DFT results

According to RPBE, the Σ3 (112)[1$\bar{1}$0] symmetric tilt grain boundary in CsCl-type IrAl with interstitial H (A = 0.88 nm² per solute) (remark: not checked against measurements) has an E$_{seg}$,min (bulk interstitial reference in IrAl, negative = bound) of -0.93 eV.

According to r2SCAN, interstitial N at the coincidence interface of IrAl(110) with Ta-terminated WC-type TaN(0001) (one solute atom per 1.14 nm², matched at 9:16 surface cells, rotated by 5.9°, TaN strained by -0.4% and -4.2%) (remark: not checked against measurements; an idealized interface, with no sites tried inside the TaN) has an E$_{seg}$,min (bulk interstitial reference in IrAl, negative = bound) of -3.92 eV.

According to r2SCAN, interstitial O at the metastable form of the coincidence interface of IrAl(110) with O-terminated α-quartz SiO2(0001) (one solute atom per 1.27 nm², matched at 10:6 surface cells, rotated by 0°, SiO2 strained by 1.4% and -0.6%) (remark: not checked against measurements; an idealized interface, with no sites tried inside the SiO2; the partner has distorted; the clean interface may be only metastable; the host has moments that may be an artifact) has an E$_{seg}$,min (bulk interstitial reference in IrAl, negative = bound) of -3.97 eV.